Simulation summary

DFT-r2SCAN run on NiO2F (110) surface (C222_1), 4.0 Å film (remark: doubtful: the reference from which the result counts may be unsound) finished: surface energy = 0.4 J/m2
rVV10 run on Hf3ZrS7Te (P3m1), P substitutional on S (site 4 of 7), 1 in 28 finished: density of states within about 0.4 eV of the Fermi level = 0.191 states/eV per atom
DFT-r2SCAN run on ZrSnGeSiO8 (P1) (remark: doubtful: it includes the strain energy of another functional's geometry) finished: energy of mixing from Sn2GeSiO8 and Zr2GeSiO8 in the C2 structure = 15.23 meV/atom
HSE03 run on TiPt2CuAl2 (P2/m), Fe substituting for Pt (12-fold site), 1 in 12 (remark: doubtful) finished: net spin moment of the cell = 3.855 μB
rev-vdW-DF2 run on ZrIr2Zn (Fm-3m), (110) surface, 6.6 Å film (remark: doubtful: it includes the strain energy of another functional's geometry) finished: surface energy = 2.2 J/m2
DFT-PBEsol run on CrTi2Te4, (110)-oriented slab, about 7 Å thick (on the ordered crystal's own axes), with Se for the outermost Te finished: computed band gap = 0.0 eV
DFT-HSE06 run on 2H-GaAs, Pt substitutional on Ga, 2.78% Pt (remark: doubtful) finished: computed widest gap near the Fermi level = 0.496 eV, net spin moment of the cell = 0.500 μB, largest spin moment on one atom = 0.103 μB; vs measured: undoped GaAs (F-43m): band gap 1.4 eV (300 K)
DFT-HSE06 run on HfNb2Mo8 (001) surface (C2/m), 6.9 Å film finished: computed band gap = 0.0 eV